Computed values

Hf6CP2 (space group P21/c) | r2SCAN meta-GGA | field gradient Vzz (C): 0.95 ×10²¹ V/m² | field gradient's asymmetry (C): 0.45 | field gradient Vzz (P): -2.35 ×10²¹ V/m² | field gradient's asymmetry (P): 0.71
Fe2Pt3Ag (space group P4/mmm) | r2SCAN meta-GGA | reflectance (450 nm): 60 % | reflectance (550 nm): 61 % | reflectance (633 nm): 62 % | reflectance (650 nm): 62 %